First-principles data

* C2CaO4 in Pmna: r²SCAN volumetric mass density 1.95 g/cm3, signed distance to the hull of all other phases (positive above) 70 meV per atom, E_coh 6.06 eV per atom